With PBEsol, we obtain for UFe2Si2 (100) (space group I4/mmm, #139) (3.9 Å thick film) a density of states within about 0.2 eV of the Fermi level of 0.715 states/eV per atom and a largest spin moment on one atom of 0.000 μB.

Calculations on Pt3Au (110) (space group P4/mmm, #123) (7.9 Å thick film) with r2SCAN yield a work function of 5.61 eV.

With mBEEF, we obtain for MgNbZn2 (110) (space group P4/mmm, #123) (6.2 Å thick film) (remark: doubtful) a density of states within about 0.2 eV of the Fermi level of 0.648 states/eV per atom.

With PBEsol, we obtain for a neutral nickel antisite on the gallium site in Ni5GaBi (space group P4/mmm, #123) (periodic cell with 28 atoms) a density of states within about 0.4 eV of the Fermi level of 1.050 states/eV per atom, a spin polarisation near the Fermi level of -4.95 %, a net spin moment of the cell of 0.859 μB and a largest spin moment on one atom of 0.260 μB.

Calculations on Y4Co2NiGa (space group Pmm2, #25) with HSEsol yield a density of states within about 0.4 eV of the Fermi level of 0.584 states/eV per atom.

Calculations on FePd2Ni6 (010) (space group C2/m, #12) (3.6 Å thick film) with PBEsol+DMFT yield a largest lasting moment of a d shell in the paramagnet of 2.847 μB and a largest instantaneous moment of a d shell of 2.926 μB.

With LDA, we obtain for NbPtSi (001) (space group Pnma, #62) (3.7 Å thick film) a work function of 4.32 eV.

Calculations on SrBiO2Br (010) (space group P2_1/m, #11) (4.2 Å thick film) with r2SCAN yield an electron affinity of 2.73 eV.

With r2SCAN, we obtain for an antimony-for-tin substitution in ordered Sn0.125Si0.875 (space group I-42m, #121) (1-in-4 replacement) a substitution energy of 0.55 eV.

Calculations on HfZrZn2Ga4 (space group I4/mmm) with PBEsol yield a formation energy of -0.49 eV per atom.

Calculations on a neutral Nb vacancy in Nb2Pd9Bi (space group P4/mmm) (24-atom cell) with r2SCAN+rVV10 yield a density of states within about 0.4 eV of the Fermi level of 0.433 states/eV per atom.

Experiment gives GeO2 (rutile, P42/mnm) a band gap of 4.68 eV. Calculations on GeO2 (germania) (space group Ama2, #40) with LDA yield a calculated widest gap near the Fermi level of 3.751 eV and a calculated gap between filled and empty levels of 3.751 eV.